PBEsol on HSE06 geometries run on wurtzite AlN (space group P63mc), C on N's site next to Ca on Al's site, charge +1, spin 1/2, about Cs symmetry, nucleus: Al with 4 N at 1.86 to 1.94 Å, 1.94 Å from the atom with the most spin (remark: this charge is never the stable one) finished: quadrupole coupling eQVzz/h of ²⁷Al = 7.79 MHz, net spin on the atom (in its Voronoi cell) = 0.001 electrons